Simulation summary

Task: estimate the scalar-relativistic MP2 result for a two-atom system of uncharged In and Ba in free space (state: lowest found, energy reference: free atoms) (remark: not checked against measurements).
Answer: interaction energy (1 Å apart) 308.3 eV, interaction energy (1.1 Å apart) 200.6 eV, interaction energy (1.2 Å apart) 134.2 eV, interaction energy (1.3 Å apart) 91.95 eV, interaction energy (1.4 Å apart) 64.15 eV and interaction energy (1.5 Å apart) 45.26 eV

Task: estimate the GGA-PBEsol result for a single Ir adatom on Rh(111) under 1.5% of biaxial tension (remark: functionals disagree on its spin).
Answer: distance to the nearest Rh atom (at the easiest hop's saddle) 2.36 Å, height above the clean surface's outermost atom (at the easiest hop's saddle) 1.79 Å, Bader charge (at the easiest hop's saddle) -0.13 e and magnitude of its Hirshfeld spin moment (at the easiest hop's saddle) 0.52 μB